r²SCAN+rVV10 gives ScVN2 [P63/mmc] a magnetization M of 0.00 μB/atom.